Within DFT (PBE), the NiRuGe₂ (010) surface in Pmn2₁, orthorhombic (t_film = 11.3 Å) is found to have a work function φ of 4.5 eV.